Relaxed structures from a DFT study of Si2H6 adsorbed on α-cristobalite SiO2(101) with 4.9 F per nm²

They can include metastable forms and reference structures, such as a clean host or a free molecule. Learned potentials proposed many of the starting structures, and made any amorphous part.

A slab (F8H14O56Si34), relaxed in r2SCAN+rVV10 with the first 40 atoms held:
112
Lattice="12.8567 0 0 -2.0524 12.6918 0 0 0 29" pbc="T T F"
H 7.08 2.814 5
H 3.353 5.987 5
H -0.375 9.16 5
H 8.755 12.333 5
H 1.73 0.184 5.474
H 10.859 3.357 5.474
H 7.132 6.53 5.474
H 3.405 9.703 5.474
O 5.86 1.102 6.332
O 2.133 4.275 6.332
O 11.262 7.448 6.332
O 7.535 10.621 6.332
Si 6.589 2.542 6.355
Si 2.862 5.715 6.355
Si -0.866 8.888 6.355
Si 8.264 12.061 6.355
Si 2.254 0.294 6.843
O 9.267 0.518 6.773
Si 11.383 3.467 6.843
O 5.539 3.691 6.773
Si 7.656 6.64 6.843
O 1.812 6.864 6.773
Si 3.929 9.813 6.843
O 10.941 10.037 6.773
O 0 2.816 6.898
O 9.129 5.989 6.898
O 5.402 9.162 6.898
O 1.675 12.335 6.898
Si 5.232 0.017 7.345
O 2.383 1.84 7.29
Si 1.505 3.19 7.345
O 11.512 5.013 7.29
Si 10.634 6.363 7.345
O 7.785 8.186 7.29
Si 6.907 9.536 7.345
O 4.058 11.358 7.29
O 7.806 2.577 7.414
O 4.078 5.75 7.414
O 0.351 8.923 7.414
O 9.48 12.096 7.414
Si 9.104 1.718 7.845
Si 5.376 4.892 7.845
Si 1.649 8.064 7.845
Si 10.778 11.238 7.843
O 10.408 2.673 7.866
O 6.68 5.847 7.865
O 2.953 9.019 7.866
O -0.774 12.192 7.865
O 5.262 0.641 8.836
O 1.536 3.825 8.831
O 10.664 6.994 8.832
O 6.942 10.164 8.835
O 8.902 1.124 9.331
O 5.176 4.297 9.33
O 1.447 7.47 9.33
O 10.577 10.64 9.326
Si 4.713 0.368 10.328
O 0.235 2.112 10.301
Si 0.98 3.546 10.32
O 9.363 5.289 10.32
Si 10.113 6.72 10.323
O 5.645 8.456 10.318
Si 6.388 9.891 10.325
O 1.923 11.623 10.336
O 3.667 1.526 10.735
O -0.068 4.696 10.739
O 9.076 7.884 10.735
O 5.345 11.051 10.735
Si 9.515 1.28 10.82
Si 5.786 4.45 10.821
Si 2.061 7.616 10.819
Si -1.664 10.805 10.812
O 10.985 0.618 10.885
O 7.256 3.788 10.891
O 3.534 6.961 10.878
O -0.197 10.14 10.881
O 9.661 2.835 11.231
O 5.934 6.004 11.235
O 2.2 9.168 11.243
O -1.515 12.361 11.213
Si 12.494 0.997 11.296
Si 8.764 4.167 11.307
Si 5.039 7.338 11.305
Si 1.309 10.503 11.316
O 5.93 0.414 11.386
O 2.193 3.577 11.383
O 11.33 6.754 11.379
O 7.598 9.926 11.393
O 8.534 0.509 11.836
Si 3.5 2.733 11.796
O 4.799 3.68 11.832
Si -0.226 5.905 11.8
O 1.088 6.83 11.829
Si 8.911 9.088 11.798
O 10.204 10.044 11.829
Si 5.182 12.256 11.798
F 12.534 1.569 12.76
F 8.802 4.729 12.775
F 5.071 7.902 12.771
F 1.34 11.058 12.788
F 3.294 2.146 13.233
F -0.436 5.324 13.239
F 8.727 8.499 13.238
F 4.974 11.667 13.234
H -0.624 8.573 13.401
H -1.119 12 14.108
H 9.644 10.959 14.691
Si -0.738 8.948 14.836
Si -1.77 11.037 15.033
H 0.635 8.998 15.4
H 11.345 7.89 15.531
H -1.636 11.547 16.42

A slab (F8H14O56Si34), relaxed in r2SCAN+rVV10 with the first 40 atoms held:
112
Lattice="12.8567 0 0 -2.0524 12.6918 0 0 0 29" pbc="T T F"
H 7.08 2.814 5
H 3.353 5.987 5
H -0.375 9.16 5
H 8.755 12.333 5
H 1.73 0.184 5.474
H 10.859 3.357 5.474
H 7.132 6.53 5.474
H 3.405 9.703 5.474
O 5.86 1.102 6.332
O 2.133 4.275 6.332
O 11.262 7.448 6.332
O 7.535 10.621 6.332
Si 6.589 2.542 6.355
Si 2.862 5.715 6.355
Si -0.866 8.888 6.355
Si 8.264 12.061 6.355
Si 2.254 0.294 6.843
O 9.267 0.518 6.773
Si 11.383 3.467 6.843
O 5.539 3.691 6.773
Si 7.656 6.64 6.843
O 1.812 6.864 6.773
Si 3.929 9.813 6.843
O 10.941 10.037 6.773
O 0 2.816 6.898
O 9.129 5.989 6.898
O 5.402 9.162 6.898
O 1.675 12.335 6.898
Si 5.232 0.017 7.345
O 2.383 1.84 7.29
Si 1.505 3.19 7.345
O 11.512 5.013 7.29
Si 10.634 6.363 7.345
O 7.785 8.186 7.29
Si 6.907 9.536 7.345
O 4.058 11.358 7.29
O 7.806 2.577 7.414
O 4.078 5.75 7.414
O 0.351 8.923 7.414
O 9.48 12.096 7.414
Si 9.104 1.718 7.846
Si 5.376 4.891 7.845
Si 1.649 8.064 7.845
Si 10.779 11.239 7.843
O 10.408 2.673 7.866
O 6.68 5.846 7.866
O 2.953 9.019 7.865
O -0.774 12.192 7.865
O 5.266 0.646 8.833
O 1.532 3.818 8.835
O 10.664 6.993 8.833
O 6.94 10.164 8.834
O 8.904 1.123 9.331
O 5.176 4.296 9.33
O 1.447 7.47 9.33
O 10.574 10.645 9.326
Si 4.717 0.363 10.324
O 0.247 2.096 10.316
Si 0.983 3.534 10.325
O 9.377 5.27 10.311
Si 10.114 6.708 10.322
O 5.651 8.446 10.316
Si 6.39 9.883 10.324
O 1.934 11.614 10.316
O 3.666 1.514 10.738
O -0.068 4.682 10.748
O 9.063 7.856 10.742
O 5.344 11.038 10.74
Si 9.517 1.271 10.821
Si 5.788 4.443 10.82
Si 2.062 7.612 10.819
Si -1.662 10.792 10.812
O 10.987 0.611 10.886
O 7.26 3.784 10.884
O 3.535 6.957 10.877
O -0.188 10.14 10.864
O 9.66 2.824 11.24
O 5.933 5.996 11.24
O 2.203 9.164 11.245
O -1.524 12.342 11.244
Si 12.493 0.985 11.31
Si 8.767 4.159 11.304
Si 5.04 7.331 11.304
Si 1.316 10.502 11.304
O 5.932 0.406 11.384
O 2.201 3.572 11.383
O 11.331 6.747 11.38
O 7.605 9.919 11.386
O 8.536 0.496 11.834
Si 3.504 2.723 11.796
O 4.807 3.665 11.83
Si -0.224 5.898 11.801
O 1.088 6.825 11.827
Si 8.91 9.07 11.796
O 10.216 10.006 11.817
Si 5.182 12.246 11.799
F 12.524 1.561 12.772
F 8.802 4.732 12.767
F 5.071 7.9 12.769
F 1.351 11.077 12.768
F 3.297 2.139 13.235
F -0.435 5.326 13.244
F 8.718 8.498 13.242
F 4.972 11.662 13.237
H -0.456 8.794 13.382
H 9.862 11.335 14.409
H -0.762 12.246 14.381
Si -0.752 9.1 14.808
Si -1.648 11.249 15.032
H 11.157 8.073 15.308
H 0.521 8.998 15.565
H -1.773 11.588 16.472

A slab (F8H14O56Si34), relaxed in r2SCAN+rVV10 with the first 40 atoms held:
112
Lattice="12.8567 0 0 -2.0524 12.6918 0 0 0 29" pbc="T T F"
H 7.08 2.814 5
H 3.353 5.987 5
H -0.375 9.16 5
H 8.755 12.333 5
H 1.73 0.184 5.474
H 10.859 3.357 5.474
H 7.132 6.53 5.474
H 3.405 9.703 5.474
O 5.86 1.102 6.332
O 2.133 4.275 6.332
O 11.262 7.448 6.332
O 7.535 10.621 6.332
Si 6.589 2.542 6.355
Si 2.862 5.715 6.355
Si -0.866 8.888 6.355
Si 8.264 12.061 6.355
Si 2.254 0.294 6.843
O 9.267 0.518 6.773
Si 11.383 3.467 6.843
O 5.539 3.691 6.773
Si 7.656 6.64 6.843
O 1.812 6.864 6.773
Si 3.929 9.813 6.843
O 10.941 10.037 6.773
O 0 2.816 6.898
O 9.129 5.989 6.898
O 5.402 9.162 6.898
O 1.675 12.335 6.898
Si 5.232 0.017 7.345
O 2.383 1.84 7.29
Si 1.505 3.19 7.345
O 11.512 5.013 7.29
Si 10.634 6.363 7.345
O 7.785 8.186 7.29
Si 6.907 9.536 7.345
O 4.058 11.358 7.29
O 7.806 2.577 7.414
O 4.078 5.75 7.414
O 0.351 8.923 7.414
O 9.48 12.096 7.414
Si 9.104 1.718 7.845
Si 5.376 4.891 7.845
Si 1.65 8.065 7.844
Si 10.778 11.238 7.844
O 10.408 2.673 7.866
O 6.68 5.846 7.866
O 2.953 9.02 7.865
O -0.774 12.191 7.865
O 5.263 0.642 8.835
O 1.532 3.821 8.834
O 10.663 6.993 8.833
O 6.942 10.166 8.833
O 8.904 1.122 9.331
O 5.175 4.294 9.329
O 1.456 7.469 9.329
O 10.569 10.645 9.329
Si 4.715 0.364 10.327
O 0.252 2.095 10.311
Si 0.985 3.535 10.324
O 9.373 5.274 10.313
Si 10.114 6.71 10.322
O 5.653 8.448 10.311
Si 6.391 9.885 10.323
O 1.926 11.618 10.327
O 3.669 1.519 10.74
O 9.07 7.864 10.742
O 5.344 11.039 10.738
Si 9.518 1.272 10.819
Si 5.791 4.443 10.817
O -0.07 4.678 10.752
Si 2.067 7.616 10.819
Si -1.668 10.791 10.815
O 10.989 0.613 10.883
O 7.26 3.78 10.881
O 3.542 6.965 10.891
O -0.197 10.131 10.86
O 9.662 2.825 11.237
O 5.941 5.996 11.231
O 2.197 9.168 11.247
O -1.519 12.342 11.239
Si 12.498 0.985 11.304
Si 8.767 4.159 11.303
Si 5.052 7.333 11.306
Si 1.303 10.502 11.306
O 5.933 0.406 11.384
O 2.202 3.576 11.382
O 11.332 6.745 11.378
O 7.603 9.92 11.387
O 8.538 0.496 11.833
Si 3.506 2.729 11.798
O 4.808 3.672 11.832
Si -0.223 5.898 11.799
O 1.091 6.823 11.819
Si 8.909 9.074 11.801
O 10.208 10.02 11.83
Si 5.183 12.246 11.798
F 12.532 1.558 12.768
F 8.799 4.728 12.768
F 5.106 7.899 12.771
F 1.315 11.071 12.773
F 3.299 2.147 13.237
F -0.426 5.338 13.248
F 8.708 8.493 13.241
F 4.974 11.661 13.236
H -0.54 8.634 13.417
H 2.942 9.114 14.257
H 2.41 6.781 14.553
Si -0.138 8.66 14.85
Si 2.136 8.154 15.052
H -0.422 10.019 15.376
H -0.973 7.671 15.576
H 2.556 8.237 16.473
